{"formula": "Mg2MoC2F", "sg": "P-6m2", "xc": "PBEsol", "formation energy from the elements [eV atom⁻¹]": -0.64}
{"formula": "HfZrAl6", "sg": "I4mm", "xc": "RPBE", "remark": "doubtful: it includes the strain energy of another functional's geometry", "formation energy from the elements [eV atom⁻¹]": -0.44}
{"formula": "sudburyite (PdSb)", "case": "input structure in space group P63/mmc", "xc": "MACE-MPA-0 (machine-learned potential)", "formation energy from the elements [eV atom⁻¹]": -0.45}
{"formula": "In2Al2GaAs5", "sg": "C2", "xc": "SCAN", "remark": "doubtful: it includes the strain energy of another functional's geometry", "formation energy from the elements [eV atom⁻¹]": -0.45}
{"formula": "In4AlAs2Sb3", "sg": "R3m", "xc": "PBEsol", "formation energy from the elements [eV atom⁻¹]": -0.11}
{"formula": "WN", "sg": "P63/mmc", "xc": "PBEsol", "remark": "doubtful: it includes the strain energy of another functional's geometry", "formation energy from the elements [eV atom⁻¹]": -0.40, "lab value": "WN (phase not stated): formation enthalpy -24 kJ/mol, or -0.124 eV/atom"}
{"formula": "Na6GeTe", "sg": "Pmmm", "xc": "PBE", "remark": "doubtful: it includes the strain energy of another functional's geometry", "formation energy from the elements [eV atom⁻¹]": -0.27}
{"formula": "Co2Si", "sg": "P63/mmc", "xc": "r2SCAN", "remark": "doubtful: it includes the strain energy of another functional's geometry", "formation energy from the elements [eV atom⁻¹]": -0.21, "lab value": "Co2Si (Pnma): formation enthalpy -115 kJ/mol (298 K)"}